Simulation summary

BaSrPtSi in R3m was studied in SOGGA (remark: doubtful: it includes the strain energy of another functional's geometry), where its ΔHf equals -0.7 eV per atom.
BaCaZnBi₂ intermetallic in Cmc2₁ was studied in HSE06 hybrid DFT, where its calculated band gap equals 0.4 eV.
Within EAM (force field), the (110) facet of Ti₅Mo₃ intermetallic in P4/mmm (film 11.2 angstroms in thickness) is found to have a surface formation energy of 1.6 J m⁻².
Within DFT (PBEsol), LiLaTe2 in R-3m is found to have a cell length a of 4.496 angstrom, a lattice parameter c of 20.77 angstrom, a density of 5.495 g/cc, a mean NN distance of 3.090 angstrom and an average distance between La and its 6 nearest neighbours of 3.183 angstrom.
Pt₄Cu₃ intermetallic in I4/mmm was studied in r2SCAN meta-GGA, where its near-Fermi-level density of states (DOS, window half-width ≈ 0.4 eV) equals 0.894 states/eV per atom.
Within r2SCAN meta-GGA, Y substituting for Ti in gamma TiAl (substitution level 1/16) is found to have a near-Fermi-level density of states (DOS, window half-width ≈ 0.4 eV) of 0.818 states/eV per atom.
Within PET-OMat-S (machine-learned potential), a neutral vacant Si site (site 11 of 15) in ordered Sn₀.₀₆₂₅Si₀.₉₃₇₅ in Cm (48-atom host supercell, Sn-rich regime) is found to have an energy of formation of 0.9 eV.
The (100) facet of tantalum niobium germanide Ta₂NbGe₂ in P4/mbm (film 10.2 angstroms in thickness) was studied in WC (remark: doubtful: it includes the strain energy of another functional's geometry), where its surface formation energy equals 2.2 J m⁻².